{"formula": "amorphous InGaZnO4 of low density (5.24 g/cm³)", "case": "O atom (bonded to 2 Ga and 1 Zn; 2.71 Å from the defect) at an O vacancy holding two H (charge 0; as two H on metals; the missing O was bonded to 2 Ga and 1 Zn; nearest metals Ga at 1.7 Å, Ga at 1.9 Å, Zn at 3.4 Å, In at 3.9 Å and Ga at 4.1 Å)", "xc": "r2SCAN meta-GGA", "remark": "not checked against measurements; a learned potential made the glass; with the core hole its sign may differ", "O 1s XPS binding energy shift (initial-state approximation) referenced to the mean of all O sites in the defect-free film [eV]": 0.24, "initial-state chemical shift of the O 1s XPS binding energy from the same atom's defect-free value [eV]": 0.14}